First-principles data

At the r2SCAN with HSE06 band edges level, an As substitutional on N in gallium nitride shows an unpaired-spin count for q = +2 of 0.00, an unpaired-spin count for q = +1 of 1 and an unpaired-spin count for q = 0 of 0.00.
At the r2SCAN+rVV10 with HSE06 band edges level, a Te interstitial in ordered Cd0.5Zn0.5Te (space group Cm) shows an unpaired-spin count for q = +1 of 1 and an unpaired-spin count for q = 0 of 0.00.
According to r2SCAN with HSE06 band edges, Co on Ge's site in pseudowollastonite-type BaGeO3 (space group C2/c) (site 8f at 0.12 0.46 0.25) has an unpaired-spin count for q = +2 of 1, an unpaired-spin count for q = -1 of 4 and an unpaired-spin count for q = -2 of 3.
At the r2SCAN+rVV10 with HSE06 band edges level, a missing Cs atom in CsPrS2 (space group R-3m) (remark: further charges may be stable) shows an unpaired-spin count for q = 0 of 1 and an unpaired-spin count for q = -1 of 0.00.
At the r2SCAN with HSE06 band edges level, Sb on Sn's site in Cu2MgSnSe4 (space group I-4) shows an unpaired-spin count for q = +1 of 0.00 and an unpaired-spin count for q = 0 of 1.
At the r2SCAN+rVV10 with HSE06 band edges level, a missing Y atom in RbYS2 (space group R-3m) (remark: further charges may be stable) shows an unpaired-spin count for q = +3 of 0.00, an unpaired-spin count for q = +1 of 0.00, an unpaired-spin count for q = -2 of 1 and an unpaired-spin count for q = -3 of 0.00.
According to r2SCAN with HSE06 band edges, an Al substitutional on Sn in BaZn3Sn4O12 (space group Im-3) has an unpaired-spin count for q = +3 of 0.00, an unpaired-spin count for q = +2 of 1, an unpaired-spin count for q = +1 of 0.00, an unpaired-spin count for q = 0 of 1 and an unpaired-spin count for q = -1 of 0.00.
At the r2SCAN with HSE06 band edges level, a Li substitutional on Zn in Sr2ZnO3 (space group Pnma) shows an unpaired-spin count for q = +1 of 0.00, an unpaired-spin count for q = 0 of 1 and an unpaired-spin count for q = -1 of 0.00.
According to r2SCAN with HSE06 band edges, an As antisite on the B site in B2AsP (space group P-4m2) has an unpaired-spin count for q = +2 of 0.00, an unpaired-spin count for q = +1 of 1 and an unpaired-spin count for q = 0 of 0.00.
According to r2SCAN with HSE06 band edges, a Mg substitutional on Ga in ordered Ga1.75Al0.25O3 (space group P-1) (Wyckoff position 2i (0.28, 0.04, 0.04)) (remark: further charges may be stable) has an unpaired-spin count for q = 0 of 1 and an unpaired-spin count for q = -1 of 0.00.
According to r2SCAN with HSE06 band edges, a missing B atom in Sr3(BO3)P (space group P63/mmc) (remark: further charges may be stable) has an unpaired-spin count for q = +1 of 0.00, an unpaired-spin count for q = -1 of 2, an unpaired-spin count for q = -2 of 1 and an unpaired-spin count for q = -3 of 0.00.
According to r2SCAN with HSE06 band edges, a H interstitial in alumotantite (aluminum tantalate) (remark: further charges may be stable) has an unpaired-spin count for q = +1 of 0.00 and an unpaired-spin count for q = 0 of 1.
According to r2SCAN with HSE06 band edges, a Ni interstitial in Ni2Sc2O7 (space group Fd-3m) (remark: further charges may be stable) has an unpaired-spin count for q = +4 of 0.00 and an unpaired-spin count for q = +2 of 2.
At the r2SCAN with HSE06 band edges level, a N substitutional on O in fergusonite yttrium tantalate (space group C2/c) (8f (0.24, 0.47, 0.21)) shows an unpaired-spin count for q = +3 of 0.00, an unpaired-spin count for q = +2 of 1, an unpaired-spin count for q = +1 of 0.00, an unpaired-spin count for q = 0 of 1 and an unpaired-spin count for q = -1 of 0.00.
At the r2SCAN with HSE06 band edges level, a C substitutional on Bi in Hf3Ni4Bi4 (space group I-42m) (crystallographic site 4e, x/a = 0, y/b = 0, z/c = 0.27) shows an unpaired-spin count for q = +1 of 0.00 and an unpaired-spin count for q = 0 of 1.
At the r2SCAN with HSE06 band edges level, a Sc interstitial in scandium aluminate perovskite (remark: further charges may be stable) shows an unpaired-spin count for q = +3 of 0.00, an unpaired-spin count for q = +2 of 1 and an unpaired-spin count for q = +1 of 0.00.